According to DFT-r2SCAN, the (001) surface of Fe2Co (space group Cmcm) has a surface energy per unit area of 2.67 J/m².
According to r2SCAN+rVV10, the (221) face of In32P31O (space group P-43m) has a surface energy per unit area of 1.04 J/m².
According to DFT-r2SCAN, the (010) face of HfTi2C (space group Cmmm) has a surface energy per unit area of 2.01 J/m².
According to DFT-r2SCAN, the (122) face of TiV2Mo3B4 (space group Amm2) has a surface energy per unit area of 3.22 J/m².